At the LAK on r2SCAN geometries level, an O atom (bonded to 2 In and 1 Ga; 3.53 Å from the defect) at interstitial H (charge +1; as a hydroxyl; nearest metals In at 2.6 Å, Zn at 2.7 Å, In at 2.8 Å, Ga at 3.0 Å and In at 3.1 Å) in low-density amorphous InGaZnO4 (5.53 g/cm³) (remark: such values missed their lab check; a learned potential made the glass) shows a C_Q(¹⁷O) of 5.20 MHz. At the r²SCAN level, an O atom (bonded to 1 Ga and 3 Zn; 2.98 Å from the defect) at an O vacancy holding one H (charge -1; as H on metal; the missing O was bonded to 4 Zn; nearest metals Zn at 1.4 Å, Zn at 1.6 Å, Zn at 1.8 Å, Zn at 2.2 Å and Zn at 3.6 Å) in gallium zinc oxide (amorphous, 1 Ga per 5 Zn) (remark: not checked against measurements; a learned potential made the glass; metals trap two of the electrons, and in HSE06 such forms are almost never as stable as charge +1; without the cell's charged background, about 0.2 eV higher per unit of positive charge; with the core hole its sign may differ) shows an initial-state oxygen 1s core-electron binding energy minus its mean value in the film without defects of 0.45 eV and an initial-state oxygen 1s core-electron binding energy minus that of the same atom without the defect of -0.20 eV. According to LAK on r2SCAN geometries, an O atom (bonded to 3 In at 2.00 to 2.07 Å) in amorphous In-Ga-Zn-O (In:Ga:Zn = 2:1:1) (quenched, defect-free, sample ID 1) (remark: such values missed their lab check; a learned potential made the glass) has a C_Q(¹⁷O) of 4.60 MHz. At the ωB97X-D3(BJ) level, gaseous AsH2(SH)⁺ (doublet, cation of: (sulfanyl)arsine) shows an As–H interatomic distance (central atom to ligand) of 1.500 Å, a R_As–S of 2.140 Å, a H-As-H bond angle of 107 °, a θ_min(H–As–S) of 103 ° and a largest H–As–S bond angle of 108 °.